First-principles data

Compound, Space group, experimental value, Theory, Result
Ca2Ni12Cu5, R-3m, -, DFT (r2SCAN), Ca magnetic moment -0.05 μ_B
Sc2MnNi3, P63/mmc, -, DFT (r2SCAN), Sc magnetic moment -0.25 μ_B; Mn magnetic moment 3.32 μ_B; Ni magnetic moment 0.40 μ_B
K4Pu2Br9, P-3c1, -, r2SCAN+U, Pu magnetic moment 5.19 μ_B
RbTcCl6, R-3m, -, r2SCAN+rVV10, Tc magnetic moment 1.50 μ_B
MnNb4S8, P63/mmc, "Mn0.25NbS2 (alloy): ordered moment 3.4 μB (for Mn, 4.2 K)", DFT (r2SCAN), Mn magnetic moment 4.08 μ_B
CuMg5Cl12, C2/m, -, r2SCAN+U+rVV10, Cu magnetic moment 0.62 μ_B
Nb2F5, Im-3m, -, DFT (r2SCAN), Nb magnetic moment 0.06 μ_B
Cu(BF4)2, C2/m, -, r2SCAN+U+rVV10, Cu magnetic moment 0.81 μ_B
TaMnRu2, P4/mmm, -, DFT (r2SCAN), Ta magnetic moment -0.05 μ_B; Mn magnetic moment 3.71 μ_B; Ru magnetic moment 0.18 μ_B
Sc6CrS8, I4/mmm, -, DFT (r2SCAN), Cr magnetic moment 3.35 μ_B
K2CeU2Se6, C2/m, -, r2SCAN+rVV10, Ce magnetic moment 1.03 μ_B; U magnetic moment 2.35 μ_B
MoCr2MnAl2, P4mm, -, DFT (r2SCAN), Mo magnetic moment -0.83 μ_B; Mn magnetic moment 2.68 μ_B
HgMnTe2, R3m, -, r2SCAN+rVV10, Hg magnetic moment -0.08 μ_B; Mn magnetic moment 3.71 μ_B
SrYSb, I4/mmm, -, r2SCAN+rVV10, Sr magnetic moment 0.03 μ_B; Y magnetic moment 0.38 μ_B
K2ScV3F12, R-3m, -, r2SCAN+U, V magnetic moment 2.02 μ_B
Mn2Pd9Sn, P4/mmm, -, DFT (r2SCAN), Mn magnetic moment 4.17 μ_B
CoNi2Al3, P4/mmm, -, DFT (r2SCAN), Co magnetic moment 0.82 μ_B; Ni magnetic moment 0.14 μ_B
VW2Ir9, P4/mmm, -, DFT (r2SCAN), V magnetic moment 1.06 μ_B; W magnetic moment 0.07 μ_B
YCo2Zn3, Imma, -, DFT (r2SCAN), Y magnetic moment -0.07 μ_B; Co magnetic moment 1.49 μ_B
AgCr2S4, C2/m, -, DFT (r2SCAN), Ag magnetic moment -0.10 μ_B; Cr magnetic moment 2.64 μ_B
Na3Ce2NpTe6, C2/m, -, r2SCAN+rVV10, Ce magnetic moment 1.06 μ_B; Np magnetic moment 3.82 μ_B
ScTi6Sn4, R-3m, -, DFT (r2SCAN), Sc magnetic moment -0.08 μ_B; Ti magnetic moment 0.85 μ_B
Ca3EuCl4F4, P4mm, -, DFT (r2SCAN), Eu magnetic moment 6.75 μ_B
KCeP4O12, P21/c, -, r2SCAN+U, Ce magnetic moment 0.95 μ_B